First-principles data

At the SG4 level, a slab cut parallel to the (100) plane of Pd2ThGe2 (about 8 Å thick) shows a vacuum work function of 4.08 eV.